We ran r²SCAN on a Mg-for-Pt substitution (Mg_Pt) in fluorite-type platinum dialuminide (1-in-8 replacement) and found that its substitution energy is 4.18 eV.

We ran GGA-PBEsol on the (101̄1) surface of trigonal barium metatantalate (BaTa₂O₆) (space group P3̄1m) (10.7 Å thick film) and found that its CBM depth below vacuum is 2.80 eV.

We ran PBEsol+U on wolframite-type indium orthovanadate (space group P2/c) and found that its calculated widest gap in the density of states around E_F is 1.897 eV and its calculated energy of the lowest unoccupied state relative to the highest occupied state is 1.897 eV.

When the (112̄0) surface of trigonal barium osmium iron oxide BaOsFeO₆ (space group P312) (10.2 Å thick film) is calculated with r²SCAN (remark: doubtful: the reference from which the result counts may be unsound), the surface energy per unit area is 0.32 J/m^2.